Simulation summary

| crystal | system | theory | ground-state Bader charge of Al [e] | change in Al Bader charge relative to the perfect crystal [e] |
|---|---|---|---|---|
| 2H-aluminum nitride | Sc–N defect pair (Sc_Al–Nᵢ), charge -3, atom: Al with 5 N at 1.92 to 2.04 Å, 1.9 Å from the defect | r²SCAN | 2.41 | 0.01 |